Computed values

Crystal  Case  Method  Remark  Indium-115 quadrupolar coupling C_Q [MHz]
In-Ga-O in the amorphous phase (In:Ga at. ratio 3:1)  In atom (bonded to 6 O; 3.27 Å from the defect) at interstitial H (charge -1; as a hydroxyl; nearest metals Ga at 2.7 Å, Ga at 2.7 Å, In at 2.8 Å, In at 2.8 Å and Ga at 3.2 Å)  LAK on r2SCAN geometries  such values missed their lab check, which had only other elements; a learned potential made the glass; metals trap two of the electrons, and in HSE06 such forms are almost never as stable as charge +1; includes a lasting rearrangement of the glass  -162